DFT results

r2SCAN predicts that PtCaSi (P2₁/c, No. 14) has a √⟨v_F²⟩ of 5.04 10⁵ m/s.
r2SCAN gives YPtSi (Pnma) a √⟨v_F²⟩ of 5.36 10⁵ m/s.